Computed values

BaTcO3 (Pm-3m) | DFT (r2SCAN) | B<sub>0</sub> 183 GPa
LaOsC<sub>2</sub> (Amm2) | a learned potential, on a structure that the potential relaxed and DFT didn't | MLIP-relaxed volume (no DFT relaxation) 15.16 A^3/atom | MLFF formation energy E<sub>form</sub> of the MLFF-optimised structure without DFT re-optimisation -0.077 eV atom⁻¹ | ΔE<sub>MLIP</sub> vs. competing phases (MLIP-relaxed, not DFT-relaxed) 167 meV per atom
In<sub>9</sub>B (C2/m) | DFT (r2SCAN) | enthalpy of formation 0.04 eV atom⁻¹
Ca<sub>4</sub>GeSi<sub>4</sub>O<sub>14</sub>·5H<sub>2</sub>O (P1) | hybrid DFT (HSE06) | calculated electronic band gap 5.81 eV